- Ti2MnCuAl4 (P4/mmm, #123): DFT-PBEsol formation enthalpy -0.31 eV per atom